Within r2SCAN+SOC, Pd5AgP (P4/mmm) is found to have an electronic DOS in a window of about ±0.4 eV centered on the Fermi energy of 0.474 states/eV per atom.
Hg2ZnO3 (Cmc21) was studied in r2SCAN+D3(BJ), where its ΔHf equals -0.7 eV/atom.
RbNaCuP (P2_1/m) was studied in HSE06 hybrid DFT, where its effective mass of electrons equals 0.29 m0.
Within DFT-LDA, platinum substituting for titanium (site 2 of 2) in γ-trititanium pentoxide (1 out of 12) is found to have an electronic DOS in a window of about ±0.4 eV centered on the Fermi energy of 0.488 states/eV per atom.
The (100) surface of Y2Rh2Zn (C2/c) (14.3 Å thick film) was studied in r2SCAN meta-GGA, where its E_vac − EF equals 3.3 eV.
Within HSE06 hybrid DFT, silver substituting for zinc in SrZnGa (P6_3/mmc) (1 out of 8) is found to have an electronic DOS in a window of about ±0.4 eV centered on the Fermi energy of 0.522 states/eV per atom.
Within r2SCAN+rVV10, a neutral scandium vacancy in Li2ScMnSe4 (P2/m) (relative to the pure elements, supercell of 32 atoms) (remark: doubtful: it includes the strain energy of another functional's geometry) is found to have a defect formation energy of 7.3 eV.
Within r2SCAN+SOC, ordered Mo0.5W0.5Te2 (Pmn2_1) is found to have an electronic DOS in a window of about ±0.4 eV centered on the Fermi energy of 0.255 states/eV per atom.
The (100) surface of CdHg2STe2 (Imm2) (8.9 Å film) was studied in DFT (PBEsol), where its ionization potential equals 5.1 eV.
Calcium substituting for magnesium in SrMg2H6 (P-31m) (1 out of 6) was studied in r2SCAN+D4 (remark: doubtful: it includes the strain energy of another functional's geometry), where its ΔE_sub equals -0.2 eV.
Within r2SCAN meta-GGA, oxygen substituting for fluorine in Cs4HF3 (Pm-3m) (1 out of 12) (remark: doubtful) is found to have a maximum spin magnetic moment on a single atom of 0.954 Bohr magnetons.
PtCuAl6 (P4/mmm) was studied in DFT-LDA, where its electronic DOS in a window of about ±0.4 eV centered on the Fermi energy equals 0.357 states/eV per atom.
Within r2SCAN+rVV10, an atomically thin sheet of SnAsTe3 (R3m) (N = 2 layers) is found to have an E_vac − EF of 5.0 eV.
Within GFN1-xTB (tight binding), GeC7 (Cm) is found to have an effective mass of electrons of 0.72 m0.
An atomically thin sheet of HgGaTeI was studied in HSE06 hybrid DFT, where its computed max. energy gap near EF equals 2.376 eV and its computed E_LUMO − E_HOMO equals 2.376 eV.
Within r2SCAN+rVV10, the (001) surface of chromium(II) bromide (P4_2/mnm) (7.5 Å thick film) is found to have a surface formation energy of 0.6 J/m2.
Within DFT (PBEsol), ordered Ga0.2Al0.8N (Immm) is found to have a mean atomic volume of 9 Å3/atom.
Cd3HgSSe3 (Amm2) was studied in Stillinger-Weber (force field), where its modulus of rigidity (Hill average) equals 29.62 GPa, its modulus of elasticity (Hill average) equals 75.50 GPa, its highest zone-center phonon frequency of the computed cell equals 342.8 cm⁻¹, its enthalpy of mixing ΔH_mix from the Amm2 end members Cd4SSe3 and Hg4SSe3 equals -2.492 meV per atom, its Voigt-Reuss-Hill Poisson ratio ν_VRH equals 0.274 and its polycrystalline longitudinal sound velocity equals 3.921 km s⁻¹.
The (10-10) surface of ZrNi2Sn (P6_3/mmc) (7.3 Å thick film) was studied in r2SCAN+rVV10, where its E_vac − EF equals 4.0 eV.
Sc2BiSbO8 (Cmmm) was studied in HSE06 hybrid DFT, where its computed minimum direct energy gap equals 2.150 eV and its directionally averaged hole effective mass (harmonic mean) equals 1.652 m0.
Within r2SCAN meta-GGA, the (100) surface of Ca2MgPd2 (Immm) (4.3 Å thick film) is found to have a surface formation energy of 0.9 J/m2.
Within r2SCAN meta-GGA, SrCoRh4P2 (Immm) is found to have a mass density of 8.513 g/cc, a mean distance to the closest neighbouring atom of 2.358 Å, an a-axis length of 3.849 Å, a b lattice parameter of 6.758 Å, a unit-cell edge length c of 9.302 Å and an average distance between each Rh atom and its closest neighbour of 2.326 Å.
Within r2SCAN meta-GGA, CuIn4AlSe8 (P-42m) is found to have a computed max. energy gap near EF of 0.608 eV and a computed E_LUMO − E_HOMO of 0.608 eV.
The (110) surface of ZrAgAl (Cmcm) (9.1 Å thick film) was studied in r2SCAN meta-GGA, where its E_vac − EF equals 3.3 eV.
Within rSCAN, CaMg14Zr (P-6m2) is found to have an electronic DOS in a window of about ±0.4 eV centered on the Fermi energy of 0.500 states/eV per atom.
ordered Ba0.75Sr0.25O (Amm2) was studied in AM05, where its effective mass of electrons equals 0.44 m0.
Within HSE06 hybrid DFT, antimony substituting for sulfur (site 1 of 2) in a sheet of ZrS2Br2 (25% Sb doping) is found to have a computed max. energy gap near EF of 0.964 eV, a computed E_LUMO − E_HOMO of 0.964 eV, a total magnetization of the cell of 1 Bohr magnetons and a maximum spin magnetic moment on a single atom of 0.177 Bohr magnetons.
Sb substituting for Sn in Cd3SnTe4 (I-42m) (1 in 4) was studied in r2SCAN meta-GGA, where its a-axis length equals 6.799 Å, its unit-cell edge length c equals 13.12 Å, its mean dopant-site bond length (CN = 4) equals 3.024 Å and its relative variation of the volume per atom equals -0.134 %.
Within r2SCAN+D3(BJ)-ATM, K2RuCl4Br2 (I4/mmm) is found to have a ΔHf of -1.5 eV/atom.
Ti3Co2Cu3 (P-62m) was studied in SCAN+rVV10, where its electronic DOS in a window of about ±0.2 eV centered on the Fermi energy equals 0.558 states/eV per atom.
Within HSE06 hybrid DFT, A15 Ti3Au is found to have an electronic DOS in a window of about ±0.4 eV centered on the Fermi energy of 0.665 states/eV per atom.
A neutral Cu vacancy in Sc2CuGa2 (C2/m) (30-atom cell, from the pure elements) was studied in DFT (PBEsol), where its defect formation energy equals 1.5 eV.